compound & system & functional & remark & isotropic hyperfine interaction with the indium-115 nucleus [MHz] & principal value of A(¹¹⁵In) with the smallest magnitude [MHz] & ¹¹⁵In HFCC (intermediate-magnitude principal component) [MHz] & principal value of A(¹¹⁵In) with the largest magnitude [MHz] \\
\hline
underdense amorphous InGaZnO4 of density 5.53 g/cm³ & In atom (neighbours O at 2.07, 2.12, 2.16, 2.51 and 2.55 Å; nearest metal In at 3.14 Å; 2.01 Å from the defect) with the most spin in its sphere at an O vacancy (charge +1; the missing O was bonded to 3 In; nearest metals In at 1.9 Å, In at 2.0 Å, In at 2.6 Å, Ga at 2.9 Å and In at 3.1 Å) & HSE06 on r2SCAN geometries & not checked against measurements; a learned potential made the glass; this method's Ga and In couplings were 30 to 70% too small in two measured radicals; the isotropic part lacks core polarization; this form is never the stable one in HSE06 & 2487 & 2414 & 2416 & 2632 \\